Computed values

amorphous HfO2 slab with a surface OH density of 6.7 nm⁻² after a single ligand exchange between Mo(NMe2)4 and O-H* giving O-Mo(NMe2)3* and Me2NH, reaction Mo(NMe2)3* + H2 → MoH(NMe2)2* + HNMe2, 1.19 nm² supercell, gas pressure 10 Pa
functional: transition-state theory on HSE06-D3(BJ)//r2SCAN+rVV10
remark: not checked against measurements; one patch of a glass that a learned potential made; the precursor's own reaction is doubtful
Arrhenius activation energy of the reaction from the adsorbed state (250 °C): 0.81 eV
log10 of the rate constant of the reaction from the adsorbed state in s⁻¹ (250 °C): 3.5
log10 of the reverse rate constant in s⁻¹ (250 °C): 6.0
Arrhenius activation energy of desorption of the gaseous product (250 °C): 0.56 eV
log10 of the rate constant of desorption of the gaseous product in s⁻¹ (250 °C): 11.8
log10 of the reaction probability per collision (250 °C): -9.7

clean a-Al2O3 surface, HfCl4 adsorbed on a full inhibitor layer of aniline (bound by aniline → C6H6N* + H*; 2.7 per nm²), less one molecule per cell,, 1.11 nm² supercell, gas pressure 10 Pa
functional: transition-state theory on ωB97M-V//r2SCAN+rVV10
remark: not checked against measurements; one patch of a glass that a learned potential made; with estimated vibrations
log10 of the equilibrium fractional coverage by the intact molecule, ignoring reactions (250 °C): 0.0

amorphous Si3N4, surface groups: 4.3 NH2/nm² + 4.3 NH/nm², reaction [C6H5O]* + Hf(NMe2)4 → NMe2* + [C6H5O]Hf(NMe2)3 (Hf(NMe2)4 = tetrakis(dimethylamido)hafnium) at a full inhibitor layer of phenol (bound by phenol → C6H5O* + H*; 1.7 per nm²), less one molecule per cell,, 1.16 nm² supercell, gas pressure 10 Pa
functional: transition-state theory on rev-vdW-DF2//r2SCAN+rVV10
remark: not checked against measurements; from a constrained structure, not a true saddle; its edge-sharing tetrahedra may be unusually reactive; one patch of a glass that a learned potential made; the slab has a lower form; with estimated vibrations
log10 of the rate constant of the reaction from the adsorbed state in s⁻¹ (250 °C): 0.2

bare CoSi2(111), ending in a Si-Co-Si trilayer, full inhibitor layer of aniline (bound by aniline → C6H6N* + H*), 1.10 nm² cell, 3.6 molecules per nm²
functional: optB88-vdW//r2SCAN+rVV10
remark: r2SCAN+rVV10 missed its lab check on layers' densities and losses
mean reaction energy per molecule: -1.40 eV

bare (110) face of molybdenum, reaction [C3H4F3S]* + MoO2Cl2 → Cl* + [C3H4F3S]MoO2Cl at a full inhibitor layer of CF3C2H4SH (bound by CF3C2H4SH → C3H4SF3* + ½ H2; 5.9 per nm²), 1.54 nm² supercell, gas pressure 10 Pa
functional: transition-state theory on rev-vdW-DF2//r2SCAN+rVV10
remark: not checked against measurements; from a constrained structure, not a true saddle; its electronic state is in doubt; the top may be a constrained point on the way into the layer; with estimated vibrations
log10 of the rate constant of the reaction from the adsorbed state in s⁻¹ (400 °C): -16.3

bare RuO2(110), HfCl4 adsorbed on a full inhibitor layer of aniline (bound by aniline → C6H6N* + H*; 1.7 per nm²), 1.18 nm² cell
functional: transition-state theory on r2SCAN+rVV10
remark: not checked against measurements; r2SCAN+rVV10's magnetism here may be an artefact; with estimated vibrations
Arrhenius activation energy of molecular desorption (250 °C): 2.98 eV
log10 of the prefactor of molecular desorption in s⁻¹ (250 °C): 18.3
log10 of the rate constant of molecular desorption in s⁻¹ (150 °C): -17.2
log10 of the rate constant of molecular desorption in s⁻¹ (250 °C): -10.4
log10 of the rate constant of molecular desorption in s⁻¹ (350 °C): -5.8

bare (111) face of copper, reaction [C3H7O]* + HfCl4 → Cl* + [C3H7O]HfCl3 at a full inhibitor layer of isopropanol (bound by iPrOH → C3H7O* + ½ H2; 3.4 per nm²), 1.48 nm² supercell, gas pressure 10 Pa
functional: transition-state theory on r2SCAN+rVV10
remark: not checked against measurements; an upper limit; with estimated vibrations
log10 of the net rate per site in s⁻¹, ignoring competing reactions (150 °C): 4.2
log10 of the net rate per site in s⁻¹, ignoring competing reactions (250 °C): 4.1
log10 of the net rate per site in s⁻¹, ignoring competing reactions (350 °C): 4.1

bare W(110), reaction Hf(MeCp)2Me(OMe) → C14H19HfO* + H* (by C-H scission; Hf(MeCp)2Me(OMe) = methoxo(methyl)bis(methylcyclopentadienyl)hafnium) at a full inhibitor layer of aniline (bound by aniline → C6H6N* + ½ H2; 2.7 per nm²), 1.48 nm² cell, gas at 10 Pa
functional: transition-state theory on rev-vdW-DF2//r2SCAN+rVV10
remark: not checked against measurements; assumes that the H is carried off; with estimated vibrations
log10 of the net rate per site in s⁻¹, ignoring competing reactions (150 °C): -3.9
log10 of the net rate per site in s⁻¹, ignoring competing reactions (250 °C): -4.0
log10 of the net rate per site in s⁻¹, ignoring competing reactions (350 °C): -4.0

amorphous SiO2 surface with an OH density of 4.1 nm⁻², dicarbonyl(cyclopentadienyl)cobalt adsorbed on a full inhibitor layer of bis(dimethylamino)dimethylsilane (bound by SiMe2(NMe2)2 + H* → SiC4H12N* + C2H7N; 2.1 per nm²), less one molecule per cell,, 1.45 nm² of surface per supercell
functional: transition-state theory on rev-vdW-DF2//r2SCAN+rVV10
remark: not checked against measurements; one patch of a glass that a learned potential made; the reference layer relaxed to a lower form; the slab has a lower form; with estimated vibrations
Arrhenius activation energy of molecular desorption (250 °C): 0.48 eV
log10 of the rate constant of molecular desorption in s⁻¹ (150 °C): 11.4
log10 of the rate constant of molecular desorption in s⁻¹ (250 °C): 12.5

bare (111) face of platinum, reaction [C2H4O]H* + MoO2Cl2 → [C2H4O]MoO2Cl* + HCl at a full inhibitor layer of ethanol (bound by EtOH → C2H5O* + ½ H2; 4.2 per nm²), 1.67 nm² supercell, gas pressure 10 Pa
functional: transition-state theory on rev-vdW-DF2//r2SCAN+rVV10
remark: not checked against measurements; an unconfirmed saddle; the reference layer relaxed to a lower form; the separated products may be too high; with estimated vibrations
log10 of the net rate per site in s⁻¹, ignoring competing reactions (550 °C): -0.8

amorphous WO3 with 4.1 OH per nm² (a model of tungsten's native oxide), carrying the product of O-H* + Ru(C6H6)(chd) → O-Ru(C6H6)(chd·H)*, H2 adsorbed, 1.46 nm² of surface per supercell
functional: transition-state theory on rev-vdW-DF2//r2SCAN+rVV10
remark: not checked against measurements; one patch of a glass that a learned potential made
log10 of the rate constant of molecular desorption in s⁻¹ (150 °C): 12.1
log10 of the rate constant of molecular desorption in s⁻¹ (250 °C): 12.1
log10 of the rate constant of molecular desorption in s⁻¹ (350 °C): 12.1
log10 of the rate constant of molecular desorption in s⁻¹ (450 °C): 12.1

model of the native oxide film on cobalt, wurtzite CoO(0001) with bridging OH at a surface density of 5.7 nm⁻², reaction C4H12NOSi* + H2 → C4H13NOSi + H* at a full inhibitor layer of bis(dimethylamino)dimethylsilane (bound by SiMe2(NMe2)2 + H* → SiC4H12N* + C2H7N; 2.8 per nm²), 1.40 nm² of surface per supercell
functional: r2SCAN+rVV10
length of the new H-Co bond in the product: 1.60 Å

bare (0001) face of cobalt, reaction [C5H7O2]* + CoCp(CO)2 → [C5H7O2]Co(C5H5)(CO)* + CO (CoCp(CO)2 = dicarbonyl(cyclopentadienyl)cobalt) at a full inhibitor layer of acetylacetone (enol) (bound by Hacac → C5H7O2* + ½ H2; 2.7 per nm²), less one molecule per cell,, 1.47 nm² of surface per supercell
functional: rev-vdW-DF2//r2SCAN+rVV10
remark: not checked against measurements
reaction energy (from the separated reactants to the adsorbed products): -1.08 eV
reaction energy (from the separated reactants to the separated products): 0.16 eV

TiN(111) with F adsorbed at full coverage in the would-be N positions of the next layer, reaction MoOCl4 → MoCl4* + O* (in which further bonds part too), 0.93 nm² supercell, gas pressure 10 Pa
functional: transition-state theory on r2SCAN+rVV10
remark: this method missed its lab check on sticking probabilities; a structure isn't fully relaxed; its electronic state is in doubt; other bonds change too; the path was followed in a higher electronic state; the saddle may be that of another motion
log10 of the reverse rate constant in s⁻¹ (250 °C): -4.8
log10 of the reaction probability per collision (250 °C): 0.0

bare (0001) face of ruthenium, reaction TiBr4 → TiBr4* (between the inhibitors) at a full inhibitor layer of (dimethylamino)trimethylsilane (bound by SiMe3(NMe2) → SiC5H14N* + ½ H2; 1.9 per nm²), 1.57 nm² supercell, gas pressure 10 Pa
functional: transition-state theory on optB88-vdW//r2SCAN+rVV10
remark: not checked against measurements; from a constrained structure, not a true saddle; the adsorbed precursor is ionized, so this holds only at about one per cell; the inhibitors move aside, over an unknown barrier; the top may be a constrained point on the way into the layer; with estimated vibrations
Arrhenius activation energy of the reaction from the adsorbed state (400 °C): 0.06 eV
log10 of the rate constant of the reaction from the adsorbed state in s⁻¹ (400 °C): 12.4
log10 of the forward rate per site in s⁻¹, ignoring the reverse reaction (400 °C): 4.0

amorphous MoO3 with 4.1 OH per nm² (a model of molybdenum's native oxide), carrying the product of O-H* + Mo(NMe2)4 → O-Mo(NMe2)3* + HNMe2, reaction Mo(NMe2)3* + H2 → MoH(NMe2)2* + HNMe2, 1.46 nm² supercell, gas pressure 10 Pa
functional: transition-state theory on optB88-vdW//r2SCAN+rVV10
remark: not checked against measurements; a spin crossing wasn't calculated; a structure isn't fully relaxed; includes a rearrangement of the surface; its electronic state is in doubt; one patch of a glass that a learned potential made; the precursor's own reaction is doubtful
log10 of the net rate per site in s⁻¹, ignoring competing reactions (150 °C): -9.3
log10 of the net rate per site in s⁻¹, ignoring competing reactions (250 °C): -7.2
log10 of the net rate per site in s⁻¹, ignoring competing reactions (350 °C): -5.7
log10 of the net rate per site in s⁻¹, ignoring competing reactions (450 °C): -4.6

Si(100)-2×1 fully covered by H–Si–Si–NH2 dimers with the same orientation along the row, reaction N-H* + RuCp2 → N-Ru(C5H5)* + CpH (RuCp2 = bis(cyclopentadienyl)ruthenium), 1.18 nm² of surface per supercell
functional: r2SCAN+rVV10
remark: this method missed its lab check on barriers; a higher saddle may lie on the way
activation barrier (from the adsorbed state): 2.32 eV
transition-state energy (relative to the separated reactants): 1.63 eV

AlN(0001), with NH2 on three in four of the top Al atoms and NH3 on the rest, carrying the product of Ru(chd)(CO)3 → Ru(chd)(CO)2* + CO, reaction Ru(chd)(CO)2* + H2 → RuH(CO)2(chd·H)*, 1.00 nm² supercell, gas pressure 10 Pa
functional: transition-state theory on optB88-vdW//r2SCAN+rVV10
remark: not checked against measurements; the polar slab has an unscreened field; the surface rearranged as it relaxed
log10 of the rate constant of the reaction from the adsorbed state in s⁻¹ (250 °C): 8.4

La2O3(0001) (hexagonal, hydroxylated, 10.0 OH/nm²), reaction Ru(tmm)(CO)3 → RuC7H6O3* (in which the surface's O-H bond parts; Ru(tmm)(CO)3 = tricarbonyl(trimethylenemethane)ruthenium) at a full inhibitor layer of aniline (bound by aniline + OH* → C6H6N* + H2O; 3.3 per nm²), 1.20 nm² supercell, gas pressure 10 Pa
functional: transition-state theory on HSE06-D3(BJ)//r2SCAN+rVV10
remark: not checked against measurements; the inhibitors move aside, over an unknown barrier; the slab has a lower form; the surface has many forms, and lower ones may exist; with estimated vibrations
Arrhenius activation energy of the reaction from the adsorbed state (250 °C): 1.90 eV
log10 of the rate constant of the reaction from the adsorbed state in s⁻¹ (250 °C): -6.0
log10 of the reaction probability per collision (250 °C): -17.6

Si0.5Ge0.5(100) carrying OH on the Si and H on the Ge of each dimer, alternately on either side of the row, reaction O-[C3H9Si]* + Ru(EtCp)2 → O-Ru(EtCp)* + [C3H9Si]EtCp (Ru(EtCp)2 = bis(ethylcyclopentadienyl)ruthenium) at a full inhibitor layer of (dimethylamino)trimethylsilane (bound by SiMe3(NMe2) + H* → SiC3H9* + C2H7N; 3.3 per nm²), less one molecule per cell,, 1.22 nm² supercell, gas pressure 10 Pa
functional: transition-state theory on r2SCAN+rVV10
remark: not checked against measurements; from a constrained structure, not a true saddle; one random arrangement of the alloy; with estimated vibrations
log10 of the prefactor of the reaction from the adsorbed state in s⁻¹ (250 °C): 12.3
log10 of the rate constant of the reaction from the adsorbed state in s⁻¹ (250 °C): -38.8